Simulation summary

Pt(111) (clean) vs. a-SiO2 (4.1 OH nm⁻²), initial uptake of tricarbonyl(trimethylenemethane)ruthenium with no inhibitor, gas-phase precursor at a pressure of 10 Pa / transition-state theory on r2SCAN+rVV10 (no better than guessing on published processes) (remark: this method missed its lab check on sticking probabilities; first steps on ideal surfaces, not a film's selectivity; one patch of a glass that a learned potential made; the limits are for a further step that takes 1 s or no time; the reference surface relaxed to a lower form; the slab has a lower form; this approach missed its lab check on selectivity; uptake on Pt(111) may be too high) / lower limit of log_10[R_uptake(Pt(111))/R_uptake(SiO2)] at 250 °C: 7.3 / lower limit of log_10[R_uptake(Pt(111))/R_uptake(SiO2)] at 350 °C: 7.0 / upper bound on log10 of the uptake-rate ratio, Pt(111) to SiO2, at 250 °C: 8.8 / upper bound on log10 of the uptake-rate ratio, Pt(111) to SiO2, at 350 °C: 10.3